Calculated properties

According to r2SCAN, Cs₃Nb(O₂)₄ in I4̄2m, tetragonal has a theoretical Kane energy at the minimum direct band gap of 0.06 eV.
According to r²SCAN+rVV10, KI₂O₅F in Pc, monoclinic (remark: without LO-TO splitting) has a maximum zone-center phonon frequency (no LO-TO splitting) of 857 cm⁻¹.
According to PBEsol, BaRh3Si2 in P6/mmm has an enthalpy of formation of -0.85 eV atom⁻¹.
At the r²SCAN+rVV10 level, Ba₃TiGe₂O₉ in C2/c, monoclinic shows an average volume per atom of 18.3 Å³ per atom.